At the PET-OMAD-S (machine-learned potential) level, trigonal ZnCd2Te3 (space group #156) shows a volume of 32.1 Å³ per atom.

According to PET-OMat-S+D3(BJ) (machine-learned potential), orthorhombic ZnGeCSe (space group #24) (5 GPa) has a volume of 16.0 Å³ per atom.